(100) ordered Mg₀.₂₅Zn₀.₇₅Te surface (P-43m) by r2SCAN+rVV10 => surface energy γ 0.51 J/m²
titanium niobium carbide Ti₂Nb₂C₃ (C2/m), (31-1) surface plane by r2SCAN => surface energy γ 2.02 J/m²
rubidium zinc arsenide Rb₂Zn₅As₄ (Cmcm), (110) surface plane by r2SCAN => surface energy γ 0.47 J/m²
(101) LaIrPO surface (P4/nmm) by r2SCAN => surface energy γ 0.88 J/m²
magnesium indium tin nitride MgIn₂SnN₄ (I-42m), (111) surface plane by r2SCAN (remark: may be polar) => surface energy γ 1.96 J/m²
(001) Cu₂Al₂TeSe₃ surface (C2) by r2SCAN+rVV10 => surface energy γ 0.56 J/m²
Fe3InGe2 (P6/mmm), (0001) surface by r2SCAN => surface energy γ 1.41 J/m²
PdCu7 (Fm-3m), (111) surface by r2SCAN => surface energy γ 1.55 J/m²
YAuO2 (P63/mmc), (21-30) surface by r2SCAN => surface energy γ 0.97 J/m²
(011) In₃Sb₂Te surface (Immm) by r2SCAN+rVV10 => surface energy γ 0.55 J/m²
tin sulfide Sn₆S₅ (C2/m), (11-1) surface plane by r2SCAN+rVV10 (remark: perhaps lowered by a distortion) => surface energy γ 0.24 J/m²
β-MoB2 (R-3m), (10-11) surface by r2SCAN => surface energy γ 2.86 J/m²
(001) USe₂Br₂ surface (P-1) by r2SCAN+rVV10 => surface energy γ 0.11 J/m²
(100) NaLaScSbO₆ surface (P2₁) by r2SCAN => surface energy γ 1.42 J/m²
(101) tetragonal LaOF surface by r2SCAN => surface energy γ 0.66 J/m²
(210) K₃SiF₇ surface (P4/mbm) by r2SCAN+rVV10 => surface energy γ 0.41 J/m²
ZrMoGe (Pnma), (210) surface by r2SCAN => surface energy γ 1.94 J/m²
Ba3Ti2O7 (Fmm2), (010) surface by r2SCAN => surface energy γ 0.42 J/m²
ZrMo₇ intermetallic (P4/mmm), (111) surface plane by r2SCAN => surface energy γ 3.03 J/m²
In2TeS4 (I4/m), (110) surface by r2SCAN+rVV10 => surface energy γ 0.39 J/m²
(20-1) CuAlTeS surface (Cc) by r2SCAN+rVV10 => surface energy γ 0.60 J/m²
In6Sn (R-3), (10-10) surface by r2SCAN (remark: perhaps lowered by a distortion) => surface energy γ 0.35 J/m²
rubidium silver hafnium selenide RbAgHfSe₃ (Cmcm), (152) surface plane by r2SCAN => surface energy γ 0.34 J/m²
thallium tin selenide TlSn₂Se₃ (P-3m1), (01-12) surface plane by r2SCAN+rVV10 => surface energy γ 0.36 J/m²